Calculated properties

compound & symmetry & case & method & remark & hydrolysis energy (forming HF) [eV per H₂O] \\
\hline
PbZrF$_6$ (lead hexafluorozirconate) & Cmme & - & r²SCAN+rVV10 & - & 0.78 \\
CsAuF6 & F-43m & anion: F & DFT-r2SCAN & - & -1.56 \\
ReO3-type CaHfF$_6$ & - & anion: F & DFT-r2SCAN & - & 0.84 \\
TaXeF$_7$ & P1 & anion: F & r²SCAN+D4 & - & -1.17 \\
LaZrF$_7$ & P2$_1$/m & - & r²SCAN+rVV10 & the crystal is unstable & 0.76 \\
Cs$_3$W$_5$S$_{10}$F$_3$ & P-1 & anion: F & r²SCAN+rVV10 & - & -0.25 \\
PbThF$_6$ & Pmc2$_1$ & - & r²SCAN+rVV10 & - & 1.07 \\
rutile zinc difluoride & - & - & DFT-r2SCAN & - & 0.30 \\